Calculations on the etch step (*Si)2(*SiH)SiF + H2O2(g) → (*Si)2SiF(OH) + *SiH(OH) (H2O2 breaking the Si-Si dimer bond) on dimer-reconstructed Si(100)-(2×1) surface with each dimer atom capped by one H (1.18 nm² slab cell) with HSE06-D3(BJ)//r²SCAN+rVV10 with a ωB97M-V cluster correction (remark: not checked against measurements) yield an adsorption energy of the reactant in the initial state, negative when bound of -0.28 eV.

Calculations on the reaction OH* + MeSO3H → O3SMe* + H2O (surface group's replacement) on amorphous SiO2 with a surface OH concentration of 4.1 per nm² (in-plane supercell area 1.45 nm²) with RPBE//r²SCAN+rVV10 (remark: not checked against measurements; one patch of a glass that a learned potential made) yield a ΔE_ads before reaction (negative if bound) of -0.27 eV, an energy change on going from the separated reactants to the separated products of 0.00 eV, a reaction energy for the lowest-energy site found, between separated reactants and separated products of 0.07 eV, an energy of reaction from isolated reactants to adsorbed products, before any product desorbs of -0.22 eV and a desorption energy of the volatile product of 0.22 eV.